Relaxed structures from a DFT study of an Al vacancy near the interface of pseudomorphic Al0.25Ga0.75N on GaN(0001)

They can include metastable forms and reference structures, such as a clean host or a free molecule. Learned potentials proposed many of the starting structures, and made any amorphous part.

A periodic cell (Al39Ga280N320, charge -2, net moment 1 μB), relaxed in HSE06:
639
Lattice="12.7344 11.0283 0 -12.7344 11.0283 0 0 0 25.7721" pbc="T T T"
N 0.002 1.841 0.718
N -4.778 4.596 0.716
N -1.589 4.599 0.718
N 1.589 4.593 0.713
N 4.771 4.576 0.719
N -6.369 7.351 0.672
N -3.188 7.355 0.718
N -0.008 7.355 0.676
N 3.176 7.355 0.717
N -11.142 10.103 0.719
N -7.962 10.103 0.718
N -4.776 10.105 0.718
N -1.596 10.107 0.718
N 1.591 10.11 0.717
N 4.769 10.116 0.716
N 7.972 10.123 0.719
N 11.143 10.111 0.719
N -9.555 12.854 0.677
N -6.369 12.863 0.719
N -3.184 12.86 0.674
N -0.004 12.869 0.717
N 3.177 12.874 0.675
N 6.367 12.872 0.713
N 9.558 12.877 0.676
N -4.775 15.607 0.727
N -1.592 15.621 0.718
N 1.586 15.625 0.718
N 4.775 15.623 0.716
N -3.17 18.387 0.727
N 0.004 18.38 0.674
N 3.184 18.381 0.717
N 6.384 7.342 0.895
Ga -3.181 3.674 1.337
Ga 0.005 3.681 1.346
Ga 3.186 3.672 1.331
Ga -4.782 6.434 1.337
Ga -1.586 6.439 1.338
Ga 1.597 6.44 1.327
Ga 4.812 6.45 1.294
Ga -6.369 9.183 1.338
Ga 0.005 9.185 1.335
Ga 3.197 9.183 1.339
Ga 6.371 9.15 1.294
Ga -11.14 11.948 1.339
Ga -7.966 11.949 1.338
Ga -1.597 11.948 1.338
Ga 1.598 11.947 1.335
Ga 4.771 11.94 1.326
Ga 7.963 11.947 1.33
Ga -4.774 11.95 1.338
Ga 11.137 11.953 1.337
Ga -3.187 14.697 1.342
Ga 3.181 14.698 1.337
Ga 6.366 14.698 1.345
Ga -4.801 17.476 1.335
Ga -1.589 17.465 1.343
Ga 1.586 17.464 1.339
Ga 4.779 17.462 1.337
Ga -0.005 20.213 1.339
Ga -9.553 9.189 1.351
Ga -3.184 9.19 1.351
Ga 9.538 9.196 1.353
Ga -6.378 14.712 1.354
Ga -0.004 14.704 1.35
N -3.183 3.679 3.299
N -0.002 3.676 3.304
N 3.178 3.665 3.298
N -4.779 6.435 3.298
N -1.594 6.436 3.299
N 1.581 6.433 3.296
N 4.751 6.417 3.314
N -9.551 9.189 3.307
N -6.368 9.187 3.298
N -3.185 9.19 3.306
N -0.002 9.189 3.298
N 3.181 9.192 3.306
N 6.368 9.219 3.314
N 9.554 9.191 3.313
N -11.143 11.944 3.3
N -7.962 11.944 3.3
N -4.774 11.945 3.299
N -1.593 11.945 3.299
N 1.591 11.95 3.297
N 11.142 11.95 3.299
N 4.77 11.957 3.295
N 7.964 11.958 3.298
N -6.367 14.699 3.313
N -3.179 14.693 3.302
N 0 14.704 3.306
N 3.181 14.706 3.298
N 6.366 14.708 3.303
N -4.744 17.442 3.33
N -1.581 17.46 3.302
N 1.592 17.463 3.299
N 4.777 17.463 3.297
N 0 20.215 3.3
Ga -0.001 1.838 3.929
Ga -4.776 4.595 3.929
Ga -1.592 4.597 3.929
Ga 1.594 4.597 3.925
Ga 4.769 4.599 3.927
Ga 3.185 7.347 3.922
Ga -6.368 7.351 3.934
Ga -3.185 7.351 3.93
Ga 0.001 7.352 3.93
Ga 6.366 7.353 3.858
Ga -11.146 10.108 3.931
Ga -7.959 10.109 3.931
Ga -4.777 10.109 3.931
Ga -1.589 10.108 3.93
Ga 1.596 10.107 3.925
Ga 4.781 10.11 3.922
Ga 7.952 10.113 3.927
Ga 11.14 10.11 3.93
Ga -9.553 12.866 3.932
Ga -6.369 12.867 3.931
Ga -3.183 12.863 3.935
Ga 0 12.864 3.929
Ga 3.184 12.866 3.929
Ga 6.366 12.863 3.924
Ga 9.55 12.868 3.931
Ga -4.772 15.622 3.937
Ga -1.594 15.623 3.932
Ga 1.591 15.624 3.931
Ga 4.774 15.622 3.929
Ga -3.181 18.377 3.937
Ga 0.001 18.38 3.936
Ga 3.184 18.379 3.932
N 0 1.838 5.89
N -4.776 4.596 5.89
N -1.593 4.596 5.89
N 1.591 4.595 5.889
N 4.774 4.588 5.895
N -6.368 7.352 5.892
N -3.186 7.352 5.891
N -0.003 7.352 5.891
N 3.177 7.354 5.892
N 6.367 7.352 5.867
N -11.143 10.108 5.892
N -7.959 10.107 5.891
N -4.777 10.107 5.891
N -1.593 10.108 5.891
N 1.588 10.111 5.889
N 4.77 10.114 5.892
N 7.964 10.114 5.895
N 11.146 10.111 5.892
N -9.552 12.863 5.893
N -6.368 12.861 5.892
N -3.184 12.863 5.894
N -0.002 12.866 5.89
N 3.181 12.869 5.891
N 6.366 12.868 5.888
N 9.552 12.869 5.892
N -4.775 15.615 5.9
N -1.592 15.623 5.893
N 1.591 15.624 5.891
N 4.774 15.624 5.89
N -3.176 18.383 5.9
N 0.002 18.38 5.895
N 3.184 18.379 5.891
Ga -3.184 3.677 6.521
Ga 0.001 3.677 6.52
Ga 3.183 3.677 6.52
Ga -4.776 6.432 6.523
Ga -1.592 6.433 6.521
Ga 1.593 6.434 6.519
Ga 4.78 6.437 6.5
Ga -9.552 9.19 6.524
Ga -6.368 9.19 6.524
Ga -3.184 9.19 6.523
Ga 0.001 9.19 6.52
Ga 3.183 9.19 6.517
Ga 6.366 9.184 6.5
Ga 9.55 9.192 6.522
Ga -11.144 11.947 6.522
Ga -7.96 11.946 6.523
Ga -4.777 11.946 6.523
Ga -1.592 11.946 6.523
Ga 1.591 11.946 6.52
Ga 4.775 11.946 6.519
Ga 7.958 11.947 6.52
Ga 11.142 11.948 6.521
Ga -6.369 14.703 6.522
Ga -3.185 14.703 6.525
Ga -0.001 14.704 6.523
Ga 3.183 14.704 6.521
Ga 6.366 14.703 6.521
Ga -4.782 17.465 6.504
Ga -1.593 17.461 6.525
Ga 1.592 17.461 6.524
Ga 4.774 17.46 6.523
Ga -0.001 20.219 6.524
N -3.185 3.678 8.48
N -0.002 3.676 8.482
N 3.181 3.675 8.48
N -4.776 6.433 8.481
N -1.594 6.433 8.48
N 1.589 6.432 8.479
N 4.775 6.433 8.47
N -9.552 9.19 8.484
N -6.368 9.19 8.482
N -3.185 9.19 8.483
N -0.002 9.191 8.48
N 3.181 9.191 8.481
N 6.366 9.191 8.47
N 9.552 9.191 8.485
N -11.144 11.946 8.481
N -7.96 11.945 8.482
N -4.776 11.946 8.482
N -1.592 11.946 8.481
N 1.59 11.948 8.479
N 4.775 11.95 8.479
N 7.958 11.95 8.48
N 11.142 11.948 8.481
N -6.368 14.701 8.485
N -3.182 14.703 8.483
N 0 14.704 8.484
N 3.183 14.706 8.48
N 6.366 14.706 8.482
N -4.776 17.461 8.473
N -1.591 17.46 8.484
N 1.592 17.461 8.482
N 4.774 17.462 8.482
N 0 20.218 8.482
Ga -0.001 1.837 9.114
Ga -4.775 4.596 9.115
Ga -1.594 4.596 9.114
Ga 1.592 4.596 9.113
Ga 4.773 4.598 9.107
Ga -6.368 7.352 9.114
Ga -3.184 7.351 9.116
Ga 0 7.352 9.111
Ga 3.185 7.35 9.106
Ga 6.366 7.352 9.101
Ga -11.145 10.11 9.116
Ga -7.959 10.11 9.116
Ga -4.777 10.109 9.116
Ga -1.591 10.109 9.115
Ga 1.59 10.11 9.112
Ga 4.777 10.109 9.106
Ga 7.954 10.109 9.107
Ga 11.142 10.11 9.115
Ga -9.552 12.867 9.112
Ga -6.368 12.865 9.115
Ga -3.184 12.866 9.113
Ga 0 12.864 9.115
Ga 3.183 12.866 9.111
Ga 6.366 12.865 9.113
Ga 9.549 12.867 9.111
Ga -4.776 15.626 9.109
Ga -1.593 15.623 9.116
Ga 1.592 15.624 9.116
Ga 4.773 15.624 9.115
Ga -3.187 18.378 9.109
Ga -0.001 18.38 9.114
Ga 3.183 18.379 9.117
N -0.001 1.836 11.072
N -4.774 4.597 11.073
N -1.596 4.597 11.072
N 1.592 4.596 11.071
N 4.771 4.596 11.068
N -3.185 7.349 11.074
N 3.182 7.349 11.067
N -6.368 7.352 11.069
N -0.002 7.352 11.066
N 6.366 7.352 11.06
N -11.145 10.11 11.074
N -7.958 10.11 11.074
N -4.779 10.11 11.074
N -1.591 10.111 11.073
N 1.587 10.111 11.071
N 4.777 10.111 11.067
N 7.955 10.111 11.068
N 11.145 10.111 11.073
N -9.552 12.865 11.067
N -6.368 12.862 11.073
N -3.185 12.865 11.069
N -0.002 12.864 11.073
N 3.182 12.867 11.066
N 6.366 12.865 11.071
N 9.55 12.867 11.067
N -4.774 15.624 11.069
N -1.595 15.624 11.074
N 1.593 15.625 11.074
N 4.772 15.625 11.073
N -3.184 18.377 11.069
N 0 18.381 11.069
N 3.183 18.377 11.075
Ga -3.185 3.674 11.71
Ga -0.001 3.676 11.698
Ga 3.183 3.675 11.707
Ga -4.778 6.434 11.712
Ga -1.591 6.434 11.71
Ga 1.589 6.435 11.706
Ga 4.777 6.435 11.703
Ga -9.552 9.19 11.701
Ga -6.368 9.188 11.713
Ga -3.184 9.19 11.7
Ga -0.001 9.188 11.709
Ga 3.183 9.19 11.693
Ga 6.366 9.188 11.703
Ga 9.549 9.19 11.694
Ga -11.142 11.949 11.711
Ga -7.962 11.948 11.71
Ga -4.775 11.948 11.711
Ga -1.595 11.948 11.711
Ga 1.593 11.948 11.709
Ga 4.772 11.948 11.707
Ga 7.96 11.948 11.707
Ga 11.14 11.949 11.71
Ga -6.369 14.705 11.695
Ga -3.186 14.702 11.709
Ga -0.001 14.704 11.7
Ga 3.183 14.702 11.711
Ga 6.366 14.704 11.699
Ga -4.779 17.463 11.704
Ga -1.592 17.463 11.709
Ga 1.589 17.462 11.712
Ga 4.776 17.462 11.713
Ga -0.001 20.216 11.711
N -0.002 3.676 13.645
N -9.552 9.19 13.649
N -3.185 9.19 13.648
N 3.182 9.191 13.64
N 9.55 9.191 13.643
N -6.368 14.704 13.643
N -0.001 14.704 13.647
N 6.366 14.706 13.646
N -3.185 3.642 13.67
N 3.182 3.641 13.667
N -4.807 6.451 13.672
N -1.564 6.451 13.67
N 1.559 6.451 13.666
N 4.804 6.451 13.663
N -6.369 9.155 13.673
N -0.002 9.156 13.668
N 6.366 9.156 13.663
N -11.114 11.964 13.67
N -7.991 11.964 13.67
N -4.746 11.964 13.671
N -1.623 11.965 13.671
N 1.62 11.966 13.669
N 4.744 11.966 13.666
N 7.988 11.966 13.667
N 11.111 11.966 13.669
N -3.185 14.669 13.669
N 3.182 14.67 13.671
N -4.807 17.479 13.664
N -1.563 17.479 13.669
N 1.561 17.479 13.672
N 4.804 17.479 13.673
N -0.001 20.184 13.67
Ga -0.002 1.841 14.29
Ga -4.778 4.594 14.291
Ga -1.591 4.594 14.29
Ga 1.589 4.595 14.286
Ga 4.775 4.595 14.284
Al -6.368 7.352 14.277
Ga -3.184 7.354 14.291
Al -0.001 7.352 14.273
Ga 3.182 7.354 14.283
Al 6.365 7.353 14.268
Ga -11.143 10.109 14.29
Ga -7.962 10.109 14.291
Ga -4.775 10.108 14.291
Ga -1.594 10.108 14.29
Ga 1.592 10.108 14.285
Ga 4.773 10.108 14.283
Ga 7.958 10.109 14.284
Ga 11.139 10.109 14.286
Al -9.552 12.867 14.274
Ga -6.369 12.868 14.287
Al -3.185 12.866 14.275
Ga -0.001 12.868 14.29
Al 3.182 12.866 14.274
Ga 6.366 12.868 14.287
Al 9.549 12.867 14.274
Ga -4.779 15.624 14.285
Ga -1.592 15.623 14.288
Ga 1.589 15.622 14.291
Ga 4.776 15.622 14.291
Ga -3.186 18.383 14.285
Al -0.002 18.381 14.275
Ga 3.182 18.382 14.291
N -0.001 1.874 16.243
N -4.807 4.578 16.245
N -1.563 4.578 16.244
N 1.559 4.578 16.238
N 4.803 4.577 16.235
N -6.369 7.352 16.171
N -3.185 7.387 16.245
N -0.003 7.353 16.165
N 3.181 7.388 16.233
N 6.365 7.353 16.158
N -11.113 10.092 16.244
N -7.991 10.091 16.245
N -4.747 10.091 16.245
N -1.624 10.092 16.244
N 1.618 10.094 16.237
N 4.743 10.094 16.234
N 7.988 10.093 16.235
N 11.113 10.094 16.239
N -9.552 12.865 16.166
N -6.369 12.899 16.239
N -3.185 12.866 16.168
N -0.002 12.902 16.244
N 3.181 12.867 16.166
N 6.366 12.903 16.238
N 9.55 12.868 16.166
N -4.807 15.606 16.238
N -1.563 15.606 16.241
N 1.56 15.606 16.245
N 4.804 15.606 16.245
N -3.185 18.415 16.238
N -0.001 18.381 16.168
N 3.182 18.415 16.246
Al 0 3.678 16.848
Ga 3.182 3.669 16.848
Ga 1.584 6.438 16.848
Ga 4.781 6.439 16.846
Al -9.553 9.191 16.848
Al -3.185 9.19 16.848
Al 3.182 9.191 16.838
Ga 6.365 9.182 16.846
Al 9.549 9.192 16.839
Ga 4.767 11.951 16.849
Ga 7.964 11.952 16.849
Al -6.37 14.704 16.839
Ga -3.186 14.697 16.848
Al -0.003 14.704 16.848
Al 6.366 14.702 16.848
Ga -4.788 17.468 16.848
Ga -1.587 17.466 16.849
Ga -3.184 3.667 16.852
Ga -4.784 6.436 16.853
Ga -1.584 6.438 16.852
Ga -6.369 9.182 16.853
Ga 0 9.182 16.851
Ga -11.137 11.953 16.852
Ga -7.968 11.953 16.851
Ga -4.77 11.952 16.851
Ga -1.601 11.952 16.852
Ga 1.598 11.951 16.851
Ga 11.134 11.952 16.851
Ga 3.182 14.694 16.852
Ga 1.582 17.466 16.852
Ga 4.781 17.464 16.853
Ga -0.003 20.211 16.851
N 0 3.677 18.736
N -9.553 9.19 18.738
N -3.186 9.19 18.738
N 3.178 9.193 18.719
N 9.553 9.193 18.722
N -6.368 14.7 18.722
N -0.003 14.705 18.738
N 6.366 14.704 18.737
N -3.184 3.64 18.805
N 3.18 3.637 18.796
N -4.81 6.452 18.807
N -1.561 6.453 18.805
N 1.555 6.451 18.796
N 4.804 6.452 18.791
N -6.369 9.152 18.807
N -0.002 9.153 18.803
N 6.365 9.155 18.791
N -11.112 11.966 18.805
N -7.994 11.965 18.804
N -4.745 11.965 18.805
N -1.626 11.966 18.806
N 1.622 11.967 18.803
N 4.741 11.97 18.796
N 7.99 11.97 18.797
N 11.109 11.968 18.804
N -3.184 14.666 18.8
N 3.181 14.668 18.806
N -4.812 17.482 18.799
N -1.56 17.48 18.8
N 1.557 17.48 18.806
N 4.806 17.479 18.807
N -0.001 20.181 18.804
Ga -0.001 1.849 19.416
Ga -4.784 4.588 19.416
Ga -1.584 4.592 19.416
Ga 1.588 4.595 19.419
Ga 4.781 4.593 19.411
Al -6.369 7.351 19.413
Ga -3.184 7.359 19.416
Al 0.002 7.352 19.414
Ga 3.182 7.364 19.411
Al 6.357 7.358 19.414
Ga -11.139 10.106 19.415
Ga -7.968 10.107 19.415
Ga -4.77 10.106 19.415
Ga -1.598 10.104 19.415
Ga 1.602 10.103 19.415
Ga 4.764 10.105 19.411
Ga 7.964 10.105 19.411
Ga 11.131 10.106 19.414
Al -9.553 12.87 19.413
Ga -6.37 12.878 19.414
Al -3.186 12.867 19.413
Ga -0.001 12.874 19.416
Al 3.184 12.864 19.415
Ga 6.365 12.868 19.419
Al 9.547 12.865 19.414
Ga -4.789 15.618 19.404
Ga -1.59 15.621 19.415
Ga 1.582 15.618 19.416
Ga 4.781 15.616 19.416
Ga -3.186 18.394 19.404
Al -0.004 18.381 19.412
Ga 3.181 18.388 19.415
N 4.811 4.559 21.341
N -6.37 7.351 21.301
N -0.003 7.354 21.298
N 3.171 7.403 21.341
N 6.357 7.358 21.291
N 4.725 10.096 21.341
N 8.007 10.096 21.341
N -9.553 12.863 21.297
N -3.187 12.866 21.299
N 3.18 12.869 21.298
N 9.552 12.87 21.298
N -0.002 18.381 21.299
N 0.001 1.878 21.369
N -4.809 4.576 21.37
N -1.558 4.579 21.37
N 1.563 4.58 21.369
N -3.187 7.389 21.37
N -11.111 10.089 21.369
N -7.993 10.087 21.37
N -4.745 10.089 21.37
N -1.628 10.091 21.369
N 1.616 10.096 21.367
N 11.114 10.094 21.368
N -6.368 12.897 21.368
N -0.005 12.906 21.37
N 6.366 12.9 21.369
N -4.813 15.598 21.351
N -1.566 15.607 21.371
N 1.555 15.606 21.37
N 4.805 15.603 21.371
N -3.181 18.425 21.351
N 3.182 18.416 21.37
Ga -4.81 17.481 21.927
Ga -3.181 3.666 21.978
Al 0.007 3.682 21.979
Ga 3.194 3.676 21.989
Ga -4.784 6.435 21.977
Ga -1.58 6.441 21.978
Ga 1.599 6.447 21.991
Ga 4.774 6.438 22.021
Al -9.553 9.189 21.977
Ga -6.369 9.18 21.976
Al -3.185 9.189 21.977
Ga 0.002 9.18 21.978
Al 3.187 9.189 21.976
Ga 6.363 9.189 22.021
Al 9.543 9.197 21.973
Ga 4.766 11.935 21.991
Ga 7.965 11.939 21.989
Ga -11.134 11.954 21.977
Ga -7.971 11.953 21.976
Ga -4.771 11.952 21.977
Ga -1.602 11.952 21.976
Ga 1.6 11.951 21.978
Ga 11.133 11.956 21.977
Al -6.377 14.707 21.973
Ga -3.196 14.699 21.977
Al -0.007 14.706 21.979
Ga 3.18 14.69 21.978
Al 6.366 14.696 21.98
Ga -1.595 17.472 21.978
Ga 1.579 17.466 21.976
Ga 4.781 17.462 21.977
Ga -0.004 20.211 21.977
N -4.533 17.32 23.827
N 3.158 3.586 23.933
N -3.175 3.655 23.933
N -0.002 3.678 23.87
N 4.619 6.327 23.858
N -4.815 6.454 23.932
N -1.571 6.462 23.933
N 1.514 6.458 23.934
N -6.369 9.146 23.932
N -9.552 9.185 23.87
N -3.188 9.191 23.87
N -0.007 9.156 23.933
N 3.175 9.196 23.863
N 9.561 9.205 23.866
N 6.38 9.381 23.858
N -11.116 11.95 23.932
N -7.998 11.953 23.932
N -4.745 11.961 23.934
N -1.628 11.963 23.931
N 1.616 11.973 23.933
N 4.714 12.006 23.934
N 8.023 12.017 23.933
N 11.115 11.977 23.932
N -3.179 14.644 23.932
N -6.375 14.686 23.866
N -0.006 14.707 23.871
N 3.172 14.678 23.933
N 6.365 14.711 23.87
N -1.54 17.483 23.933
N 1.559 17.484 23.932
N 4.808 17.481 23.932
N -0.002 20.178 23.933
Ga 0.005 1.849 24.533
Ga -4.781 4.59 24.532
Ga -1.58 4.603 24.533
Ga 1.602 4.603 24.522
Ga 4.761 4.614 24.527
Al -6.37 7.349 24.543
Ga 3.219 7.342 24.521
Ga -3.19 7.357 24.534
Al -0.007 7.356 24.545
Ga -11.143 10.1 24.535
Ga -7.966 10.102 24.535
Ga -4.774 10.105 24.535
Ga -1.595 10.104 24.534
Ga 1.609 10.101 24.532
Ga 4.802 10.085 24.521
Ga 7.935 10.113 24.527
Ga 11.134 10.118 24.535
Al -9.561 12.851 24.546
Ga -6.378 12.868 24.535
Al -3.184 12.855 24.545
Ga -0.003 12.87 24.534
Al 3.176 12.874 24.544
Ga 6.365 12.856 24.521
Al 9.559 12.884 24.546
Ga -1.597 15.623 24.535
Ga 1.58 15.625 24.535
Ga 4.778 15.616 24.532
Al 0.005 18.383 24.546
Ga 3.184 18.383 24.534
Ga -4.803 15.567 24.564
Ga -3.151 18.431 24.564
